| crystal | space group | case | functional | result |
|---|---|---|---|---|
| Si2Ti | Fddd, No. 70 | H trapped at a vacancy of Ti, H with 2 Si and 1 Ti neighbors | r2SCAN meta-GGA | d_min(H-Si) 1.71 Å; d_min(H-Ti) 1.85 Å; shortest distance from H to the ideal lattice position of a remaining Si atom 1.54 Å; shortest H–V_Ti distance 1.7 Å |
| SiTi | Pnma, No. 62 | H diffusing interstitially, at the highest-energy saddle point for 3D diffusion, H coordinated by 1 Si and 2 Ti | r2SCAN meta-GGA | d_min(H-Si) 1.68 Å; d_min(H-Ti) 1.72 Å; distance between the H atom and the closest Si site of the perfect lattice 1.60 Å; H jump distance 2.27 Å |